Simulation summary

otherwise hydrogen-terminated Si(110) surface, reaction F* + H* → HF(g) (recombinative desorption) at two bonded surface atoms (Ge-F and Ge-H), slab model with a 1.25 nm² lateral cell by r²SCAN+rVV10 (remark: this method missed its lab check on barriers) => E<sub>a</sub> 2.13 eV, reverse barrier from the adsorbed products 0.47 eV
Si(100)-(2×1), with one OH and one H on each dimer, and every OH on the same side of the row, reaction Si-H* + Ru(EtCp)2 → Si-Ru(EtCp)* + EtCpH (Ru(EtCp)2 = bis(ethylcyclopentadienyl)ruthenium) at a full inhibitor layer of (dimethylamino)trimethylsilane (bound by SiMe3(NMe2) + H* → SiC3H9* + C2H7N; 3.4 per nm²), 1.18 nm² cell by rev-vdW-DF2//r²SCAN+rVV10 (remark: not checked against measurements; crowded by its periodic images; from a constrained structure, not a true saddle) => ΔE‡ (from the adsorbed state) 7.70 eV
dried amorphous SiO2, with strained, exposed Si and 1.4 free OH per nm², reaction Si3H8 → SiH2(SiH3)* + SiH3* (opening one of the surface's Si-O bonds), 1.45 nm² cell by optB88-vdW//r²SCAN+rVV10 (remark: r2SCAN+rVV10 missed its lab check on barriers; one patch of a glass that a learned potential made; the slab has a lower form) => ΔE‡ (from the adsorbed state) 1.18 eV, transition-state energy relative to the separated reactants 0.40 eV
amorphous Al2O3 with 7.2 OH per nm², reaction [C4H12NSi]* + Mo(C6H6)2 → [C4H12NSi]Mo(C6H6)* + C6H6 at a full inhibitor layer of bis(dimethylamino)dimethylsilane (bound by SiMe2(NMe2)2 + H* → SiC4H12N* + C2H7N; 1.8 per nm²), less one molecule per cell,, 1.11 nm² cell by rev-vdW-DF2//r²SCAN+rVV10 (remark: not checked against measurements; an unconfirmed saddle; one patch of a glass that a learned potential made; the slab has a lower form) => ΔE‡ (from the adsorbed state) 2.94 eV
a-Si<sub>3</sub>N<sub>4</sub> with 4.3 NH<sub>2</sub>/nm² and 4.3 NH/nm², etch step (*N)3Si(NH2) + H2O(g) → (*N)3Si(OH) + NH3(g) (H2O replacing NH2), initial d(Si-N) = 1.73, 1.73, 1.79, 1.79 Å at the reacting Si, 1.73 Å bond broken, cell area 1.16 nm² by RPBE//r²SCAN+rVV10 (remark: r2SCAN+rVV10 missed its lab check on barriers; its edge-sharing tetrahedra may be unusually reactive; one patch of a glass that a learned potential made; one site of one small amorphous model; the surface is metastable, as it has a lower form) => intrinsic activation barrier (referenced to the adsorbed reactants) 1.42 eV, transition-state energy relative to the separated reactants 1.13 eV, reverse barrier from the adsorbed products 1.69 eV
clean Ge(100) surface in the p(2×2) buckled-dimer reconstruction, etch step (*Ge)2(*GeBr)GeBr → the surface without it + GeBr2(g) (GeBr2 leaving, with its neighbour's Br; once the site has reacted with 1 Br2), periodic surface cell, 1.28 nm² in area by HSE06-D3(BJ)//r²SCAN+rVV10 (remark: r2SCAN+rVV10 missed its lab check on barriers; a lower path may exist; for the first to leave a perfect terrace; the products lie above the transition state; the saddle covers only part of the step) => E<sub>a</sub> 1.64 eV, largest cumulative energy rise from any state to a later one on the reaction and desorption pathway 4.34 eV
hydroxylated m-ZrO<sub>2</sub>(-111) slab carrying 4.5 bridging OH per nm², reaction C4H9S* → C4H8 + S* + H* at a full inhibitor layer of butanethiol (bound by BuSH + OH* → C4H9S* + H2O; 3.0 per nm²), 1.33 nm² of surface per supercell by HSE06-D3(BJ)//r²SCAN+rVV10 (remark: r2SCAN+rVV10 missed its lab check on layers' densities and losses) => E<sub>a</sub> 2.40 eV, reaction energy to the adsorbed products 1.71 eV, reaction energy with products at infinite separation 2.41 eV, reaction energy for desorption of the gaseous product 0.70 eV
clean Cu(111), reaction C2H5O* + H2 → EtOH + H* at a full inhibitor layer of ethanol (bound by EtOH → C2H5O* + ½ H2; 4.7 per nm²), 1.48 nm² of surface per supercell by RPBE//r²SCAN+rVV10 (remark: r2SCAN+rVV10 missed its lab check on layers' densities and losses) => ΔE‡ (from the adsorbed state) 0.68 eV, transition-state energy relative to the separated reactants 0.69 eV, energy change of reaction from isolated reactants to adsorbed products -0.30 eV, reaction energy including product desorption, relative to the separated reactants -0.91 eV, reaction energy for desorption of the gaseous product -0.62 eV
bare W(110), reaction Ta(NtBu)(NMe2)3 → Ta(NtBu)(NMe2)2* + NMe2* (Ta(NtBu)(NMe2)3 = (tert-butylimido)tris(dimethylamido)tantalum), 1.13 nm² cell by r²SCAN+rVV10 (remark: this method missed its lab check on barriers) => ΔE‡ (from the adsorbed state) 0.28 eV, transition-state energy relative to the separated reactants -4.32 eV